Ni2AuIn (Pm-3m) / GGA-PBEsol / formation enthalpy -0.08 eV/atom
PuH3 (P63/mmc) / HISS / total magnetic moment per atom 1.25 Bohr magnetons per atom
AgTePSe (R3m) / r²SCAN (remark: doubtful: the gap is so narrow that the bands may be inverted) / conduction-band effective mass 0.06 m_e
Ta2Ti3C2N3 (P3m1) / r²SCAN / mean density of states in a window of roughly ±0.2 eV centred on E_F 0.748 states/eV per atom